non-crystalline InGaZnO<sub>4</sub>, O atom (neighbours Zn at 1.90 Å (which has 4 O), Zn at 1.97 Å (5 O), In at 2.11 Å (6 O), Zn at 2.26 Å (5 O)), defect-free, quenched sample 3, 1 eV broadening, energy scale calibrated to ZnO's measured peak; r2SCAN with a full core hole (remark: not checked against measurements; a learned potential made the glass); O K-edge absorption cross section at the 1st of 2 peaks: 0.92 Mb; X-ray absorption cross-section σ at the 2nd of 2 O K-edge peaks: 1.08 Mb